DFT (r2SCAN) gives an O atom (bonded to 2 In, 1 Ga and 1 Zn; 2.91 Å from the defect) at an O vacancy (charge 0; the missing O was bonded to 3 In; nearest metals In at 1.7 Å, In at 1.8 Å, In at 2.1 Å, Zn at 3.1 Å and In at 3.2 Å) in a-InGaZnO4 (remark: not checked against measurements; a learned potential made the glass; with the core hole its sign may differ) an O 1s XPS binding energy shift (initial-state approximation) referenced to the mean of all O sites in the defect-free film of 0.48 eV and a ΔEB(O 1s, initial state) with respect to the same site in the defect-free cell of 0.13 eV. r²SCAN+rVV10 predicts that the rearranged hydroxylated hexagonal La2O3(0001) surface with OH groups, after substitution of F for 2.5 OH per nm² (1.20 nm² supercell) has a ⟨q_Bader⟩, added F, CN_La = 3 of -0.82 e and a ⟨d(F–La)⟩ for added F bonded to 3 La of 2.486 angstrom.